Calculated properties

DFT-PBEsol run on Li2B2S5 [Cmcm], Si substituting for B, 1 in 8 finished: theoretical energy gap between occupied and unoccupied states = 0.591 eV
DFT-PBEsol run on In5Rh2 [C2/m], (1 0 0) slab, 13.2 Å film finished: vacuum work function = 4.4 eV
r2SCAN+rVV10 run on PbNaCsF6 [P312], neutral interstitial H, 27-atom cell finished: total spin magnetic moment of the cell = 1 μB, max. atomic spin moment ms = 0.172 μB
TASK run on CdP2 [Pna21], Fe substituting for Cd, 12.5% Fe finished: total spin magnetic moment of the cell = 4 μB, max. atomic spin moment ms = 3.421 μB